Computed values

Formula  Space group  System  experiment  Functional  Result
2H-SnS2  -  -  smallest direct gap = 2.88 eV (CdI2 type, single crystal, forbidden direct transitions, optical absorption)  GW (G₀W₀@LDA)  calculated direct band gap 2.587 eV
Co6WTa  P-6m2  no spin  -  PBE  a-axis length 5.139 Å; cell length c 4.125 Å; volumetric mass density 12.64 g/cm3; nearest-neighbor distance averaged over all atoms 2.492 Å